According to LAK on r²SCAN geometries, an O atom (bonded to 4 Zn at 1.93 to 2.04 Å) in Ga-Zn-O in the amorphous phase (Ga:Zn at. ratio 1:5) (quenched sample no. 7, free of defects) (remark: such values missed their lab check; a learned potential made the glass) has a ¹⁷O quadrupolar coupling constant C_Q of 2.28 MHz.